Simulation summary

Q: What does ωB97M-V//ωB97X-D3(BJ) give for the gas-phase ion-pair formation e⁻ + SbHMe → SbH⁻ + CH3⁺ + e⁻ (remark: not checked against measurements)?
A: The thermochemical threshold at 0 K is 10.71 eV.

Q: What does LAK on r²SCAN geometries give for an O atom (bonded to 2 In and 1 Zn; 2.70 Å from the defect) at an O vacancy holding two H (charge 0; as two H on metals; the missing O was bonded to 3 In and 1 Ga; nearest metals Ga at 1.8 Å, In at 2.3 Å, In at 2.7 Å, In at 2.7 Å and In at 3.4 Å) in amorphous indium gallium zinc oxide with an atomic ratio of In:Ga:Zn = 3:1:1 (remark: such values missed their lab check; a learned potential made the glass)?
A: The ¹⁷O C_Q is 5.67 MHz.

Q: What does r²SCAN+rVV10 give for polar orthorhombic HfO2 with both Sn substitution (3.12% of cation sites) and uncompensated O-site vacancies (1.56% of O sites) (σ = 0, Hf31SnO63 SQS (one configuration), monodomain, direction 1 = longest axis, direction 3 = +P defined from the fluorite structure) (remark: not checked against measurements)?
A: The piezoelectric coefficient e33 is -1.31 C/m2, the piezoelectric coefficient e31 is -1.64 C/m2, the piezoelectric coefficient e32 is -1.56 C/m2, the piezoelectric coefficient e15 is -0.27 C/m2 and the piezoelectric coefficient e24 is 0.62 C/m2.

Task: estimate the HSE06 result for a Co(i) center in m-hafnium oxide (total magnetic moment 0 μB for q = -1 and 1 μB for q = -2) (remark: a lower electronic state was found; one charge is never the lowest (negative U); one vibration describes it poorly; from an extrapolated curve; such values missed their lab check).
Answer: Huang–Rhys factor for lattice relaxation after the charge-state change -1 → -2, evaluated in charge state -2 87

Task: estimate the rev-vdW-DF2 result for Mo(CO) on Si-terminated tetragonal MoSi2(112).
Answer: shortest Mo–Si bond length between adsorbate and surface 2.46 Å, shortest Mo_ads–Mo_surf distance 3.25 Å, Mo–C bond distance in the adsorbate 2.02 Å and C–O bond distance in the adsorbate 1.16 Å

Q: What does LAK on r²SCAN geometries give for an O atom (bonded to 3 In; 2.98 Å from the defect) at an O vacancy (charge 0; the missing O was bonded to 2 In and 2 Zn; nearest metals Zn at 1.5 Å, Zn at 1.9 Å, In at 1.9 Å, In at 2.4 Å and Ga at 3.5 Å) in InGaZnO4 quenched into the amorphous state at 270 K ps⁻¹ (remark: such values missed their lab check; a learned potential made the glass)?
A: The ¹⁷O C_Q is 6.08 MHz.

Q: What does BEEF-vdW on rescaled rev-vdW-DF2 geometries give for a single Zn_Al defect 5.4 Å beneath the Al-terminated Al3Ti(110) surface (remark: the same calculation in rev-vdW-DF2 missed its lab check on pure metals)?
A: The energy to replace one aluminum atom with zinc using the elemental solids as reservoirs is 0.55 eV.

Task: estimate the r²SCAN+rVV10 result for a substrate-free Hf0.5Zr0.5O2 film with a thickness of 8 cation layers, cut parallel to the (101) plane of the polar Pca21 crystal (polar c axis, alternating Hf/Zr planes, 2 × (O → 2 F) per 37 Å² surface cell on each side) (remark: not checked against measurements; it may have no barrier to the lower form; only metastable).
Answer: cation layer 7 effective coordination number (layers numbered from the +P face) 6.8 and cation layer 8 effective coordination number (layers numbered from the +P face) 5.3

Task: estimate the r²SCAN ΔSCF on r²SCAN+rVV10 geometries result for an Al atom (bonded to 3 Cl, and to O of the surface) of intact adsorbed AlCl3 on SiO2 (amorphous, 4.1 surface OH per nm²) (adsorbed at a surface density of 0.69 × 10¹⁴ per cm²) (remark: its lab check passed, but had no case like this; one small patch, and a learned potential made the glass; the surface is metastable, as it has a lower form; its calibration, in a metal, may not carry over).
Answer: E_B(Al 2p3/2) (adsorbate-free surface E_vac = 0, calibrated to one experimental line) 81.13 eV

Q: What does TASK give for C substituting for Si close to the interface of SiO2 with the polar 4H-SiC surfaces (0.8 Å into the 4H-SiC from interface 1, the Si face, (0001), of 4H-SiC against SiO2, at a site bonded to 3 C + 1 O) (remark: one site in one model; includes a wider rearrangement of the stack; the same calculation in HSE06 missed its lab check)?
A: The +2/0 trap level above the valence band edge of 4H-SiC is 0.16 eV.

Task: estimate the HSE06 result for a Si dangling bond (backed by three Si, a centre of the Pb family) near the interface of Si(110)/SiO2 system (0.7 Å into the Si from interface 2, total charge 0, reaction: Si• + HF → Si-F + H) (remark: one path at one site in one model; the released atom ends up bonded, not free; an end point may not be fully relaxed; the path dips below its start; not checked against measurements).
Answer: reaction energy ΔE_r (E_FS − E_IS) -0.23 eV

Q: What does RPBE ΔSCF on r²SCAN+rVV10 geometries give for a surface W atom (bonded to 10 W, and to C and S of the adsorbate; level with the adsorbate-free surface's top heavy atom) beside reacted PhSH (split into C6H5S (on W) and H (on W)) on uncovered (110) face of tungsten (adsorbed at a surface density of 0.88 × 10¹⁴ per cm²) (remark: its lab check passed, but had no case like this; other products may be lower)?
A: The W 4f7/2 binding energy (referenced to the Fermi level, calibrated to one measured line) is 31.47 eV and the ΔBE(W 4f7/2) vs. the substrate peak is 0.08 eV.